Simulation summary

Crystal; Symmetry; Case; Functional; Remark; Result; measured
ScAgTe2; P-3m1, #164; -; r2SCAN; -; "shear modulus (Hill average) 20.44 GPa; Young's modulus (Hill average) 54.69 GPa; elastic constant C11 89.25 GPa; elastic constant C12 40.41 GPa; elastic constant C13 40.60 GPa"; -
KGeSb; P3m1, #156; -; PET-MAD-S 1.6+D3(BJ) (machine-learned potential); -; formation energy -0.36 eV/atom; -
V2Pd3; I4/mmm, #139; -; HSE06; -; formation energy -0.27 eV/atom; -
ordered Cs0.5Rb0.5HS; Pm, #6; +1.5% biaxial strain in (100), no Poisson relaxation; LAK; -; calculated smallest direct gap 3.392 eV; -
Heusler TaNi2Ga; -; -; PBEsol; -; "density of states within about 0.2 eV of the Fermi level 0.548 states/eV per atom; mean Fermi velocity 3.641 10⁵ m/s; Drude plasma energy (mean over directions) 4.064 eV; resistivity times mean free path, ρλ (mean over directions) 12.34 10⁻¹⁶ Ω m²"; -
InSbTe3; P21/m, #11; -; PBEsol; -; bulk modulus 25 GPa; -
MgThBr6; C2/m; -; HSE06+D3(BJ); -; "calculated smallest direct gap 4.726 eV; hole mass (harmonic mean over directions) 1.404 m_e; shear modulus (Hill average) 12.48 GPa; Young's modulus (Hill average) 31.30 GPa; Poisson's ratio (Hill average) 0.254"; -
ordered Mn2RuAl1.5Ga1.5; I4/mmm, #139; -; r²SCAN+rVV10; -; "density of states within about 0.4 eV of the Fermi level 0.449 states/eV per atom; spin polarisation near the Fermi level -27.32 %; largest spin moment on one atom 3.237 μB"; -
ferroelectric LiTaO3; R3c; -0.8% biaxial strain in the (10-10) plane; HSE06; -; calculated smallest direct gap 5.467 eV; unstrained LiTaO3 (R3c): smallest direct gap = 4.9 eV (298 K)
NiAu2Zn; Fm-3m, #225; -; PBEsol; -; formation energy -0.11 eV/atom; -
NiCuIn4; P4/mmm, #123; at the lattice parameters of NiAuIn4; r2SCAN; -; lowest optical phonon at the zone centre (negative if imaginary) 62.61 cm⁻¹; -
ordered AuTlI1.5Br2.5; P1, #1; -1.5% (001) biaxial strain; rVV10; -; volume 34.9 Å³/atom; -
In6AlP7; I-4m2, #119; -; PBEsol; -; bulk modulus 70 GPa; -
NiPd2Cu3P6; R-3, #148; -; PET-OMat-S (machine-learned potential); -; bulk modulus 121 GPa; -
ordered Nb2CSi0.5Sn0.5; P-6m2, #187; -; r2SCAN; -; density of states within about 0.2 eV of the Fermi level 0.469 states/eV per atom; -
CaAuLiGe2; I-4m2, #119; -; HSE06; -; density of states within about 0.2 eV of the Fermi level 0.267 states/eV per atom; -
YPdZnGe2; I-4m2, #119; -; r2SCAN; -; phonon-limited resistivity at 300 K 19.8 μΩ cm; -
CaAu5; F-43m, #216; -; HSE06; -; calculated band gap 0.00 eV; band gap = 0 eV (AuBe5 type, a metal, no gap)
FeCoNi2; P4/mmm, #123; -; r2SCAN; -; "lattice constant a 3.482 Å; lattice constant c 3.582 Å; density 8.878 g/cm³; mean distance to the nearest neighbour 2.462 Å; shortest distance from Fe to its first shell of neighbours 2.462 Å; longest distance from Fe to its first shell of neighbours 2.498 Å"; -
Ni3Sn4; C2/m, #12; P = 10 GPa; TPSS; -; density of states within about 0.2 eV of the Fermi level 0.365 states/eV per atom; -
A15 Mo3Sn; Pm-3n, #223; -3% (001) biaxial strain; CHGNet 0.3.0 (machine-learned potential); -; "energy relative to the unstrained cell 24.53 meV/atom; mean in-plane stress, positive in tension -8.284 GPa"; -
ordered Ge0.5Sn0.5O2; P2/c, #13; -; LDA; -; volume 10.3 Å³/atom; -
LuScN2; P3m1, #156; -; optB88-vdW; -; density of states within about 0.4 eV of the Fermi level 0.041 states/eV per atom; -
InBiS2; R3m, #160; -; B1WC; -; calculated smallest direct gap 1.400 eV; -
Na4OBr2; I4/mmm; -; DD-RSH-CAM; -; calculated smallest direct gap 5.246 eV; -
LaPd2SbAs; Cmcm; -; PBEsol; -; density of states within about 0.2 eV of the Fermi level 0.328 states/eV per atom; -
Ba4CaTe5; I4/mmm; -; r2SCAN; -; lowest optical phonon at the zone centre (negative if imaginary) 27.00 cm⁻¹; -
CaScRh2; P4/mmm, #123; at the lattice parameters of CaYRh2; PBEsol; -; "Drude plasma energy (mean over directions) 5.244 eV; Drude plasma energy (in the basal plane) 5.342 eV; Drude plasma energy (along c) 5.041 eV; resistivity times mean free path, ρλ (mean over directions) 13.75 10⁻¹⁶ Ω m²; resistivity times mean free path, ρλ (in the basal plane) 13.31 10⁻¹⁶ Ω m²; resistivity times mean free path, ρλ (along c) 14.70 10⁻¹⁶ Ω m²"; -
Al3N2Sb; P3m1, #156; -; PBEsol; doubtful; density of states within about 0.4 eV of the Fermi level 0.205 states/eV per atom; -
RbCs4AuP2; R-3m, #166; -; SCAN+rVV10; -; hole mass (harmonic mean over directions) 0.803 m_e; -
GeSiCSn; Cc; at 2.5 GPa; HISS; -; calculated smallest direct gap 0.731 eV; -
CdSiPBi; I212121, #24; -; MACE-MPA-0 (machine-learned potential); doubtful: it relaxed to a cell whose proportions differ from the given one's by over 8%; volume 27.3 Å³/atom; -